Computed values

Q: What does r2SCAN+rVV10 give for Ca2ZrSnO6 (space group Pmm2) (on the lattice of Pb2ZrSnO6)?
A: The electron effective mass m* is 0.42 m₀.

Q: What does HSE06+D3 give for SnTiBr6 (space group C2/m, #12)?
A: The theoretical band gap is 1.4 eV.

Task: estimate the revPBE0 result for Ac2HfN2Te2 (space group I4/mmm).
Answer: theoretical band gap 2.2 eV

Q: What does r2SCAN+rVV10 give for FeGe2C6P6 (space group P-31m)?
A: The formation energy from the elements is 1.1 eV/atom.

Q: What does GAM give for CsMg3ZnPAs2 (space group Pmm2)?
A: The cell volume per atom is 27 Å³ per atom.

Q: What does PBEsol+SOC give for La6IrO12 (space group R-3, #148) (+3% biaxial strain in the (0001) plane)?
A: The maximum atom-resolved spin moment is 1.309 μ_B and the magnitude of the largest atomic orbital magnetic moment is 0.115 μ_B.

Task: estimate the MACE-MPA-0 (machine-learned potential) result for Mn4FeRu3Ni4In4 (space group P-43m).
Answer: formation energy from the elements 0.0 eV/atom

Task: estimate the HSE06 result for Mn2N (space group P-31m, #162) (spins up-up-down).
Answer: maximum atom-resolved spin moment 2.974 μ_B
In the lab, Mn2N (orthorhombic, Pbcn) shows an ordered moment of 1.6 μB (for Mn, 120 K).

Q: What does HSE06+BSE give for BSiAsN4 (space group R3, #146) (on the lattice of BSiPN4)?
A: The binding energy of the lowest zero-momentum exciton is 1.042 eV, the lowest optically allowed excitonic transition energy is 5.256 eV and the n_BSE(589 nm) is 1.991.

Task: estimate the PBEsol+DMFT result for Co2Cu7 (space group P-31m) (on the lattice of Co2Pt7).
Answer: maximum PM-phase persistent d-shell moment 1.722 μ_B and max. instantaneous d moment 1.900 μ_B

Task: estimate the B1WC result for Na2Se5 (space group C2/m).
Answer: theoretical E_g (direct) 1.437 eV

Q: What does rVV10 give for C24H12Cl4N4O2S8 (space group P-1, #2) (at 2 GPa)?
A: The lowest optical phonon frequency at Γ (imaginary shown as negative) is 48.77 1/cm.